Computed values

r2SCAN+rVV10 gives a surface Ti atom (bonded to 3 N, and to 2 O of the adsorbate; 0.8 Å above the adsorbate-free surface's top heavy atom) beside intact adsorbed O2 on TiN(111) with a full NH adlayer extending the nitrogen sublattice (coverage 1.08 per nm²) (remark: an idealized termination; a bond of the surface opens) a Ti-N bond length (min) of 1.96 Å, a distance from Ti to its farthest bonded N neighbor of 2.04 Å, a minimum Ti–O bond distance to the adsorbed species of 1.84 Å and a longest Ti–O(ads) bond length of 1.85 Å.